{"compound": "low-cristobalite SiO₂(101) (single-silanol coverage: 4.9 nm⁻²)", "system": "band of the O-H stretch of hydrogen-bonded OH bonded to Si (one mode per cell) at the reacting site after the step O-H* + Hf(OEt)4 → O-Hf(OEt)3* + EtOH, computational cell 1.6 nm² in area", "method": "r2SCAN+rVV10", "remark": "the product may have lower forms", "⟨d⟩ of the stretching bonds [Å]": 0.997, "bond-parallel Cartesian force constant k_∥ between the two bonded atoms [eV/Å²]": 33.8, "length of the H···O hydrogen bond [Å]": 1.66}